Simulation summary

According to B2GP-PLYP-D3(BJ)//ωB97X-D3(BJ), the gas-phase dissociative ionization e⁻ + Al(tBu)3 → Al(tBu)2 + tBu⁺ + 2 e⁻ (remark: not checked against measurements) has a thermodynamic threshold (T = 0 K) of 9.50 eV.